the reactant complex of the gas-phase protolysis AlH(CH3)2 + CH3C(O)OH → Al(CH3C(O)O)(CH3)2 + H2, singlet
functional: ωB97X-D3(BJ)
H-H distance (bond that the reaction forms): 1.37 Å
H-H Mayer bond order (bond that the reaction forms): 0.22

reactant complex of the gas-phase protolysis SiH3N(CH3)2 + CH3C(O)OH → SiH2(N(CH3)2)(OC(CH3)(O)) + H2, S = 0
functional: ωB97X-D3(BJ)
H-H distance (bond that the reaction forms): 3.12 Å
H-H Mayer bond order (bond that the reaction forms): 0.00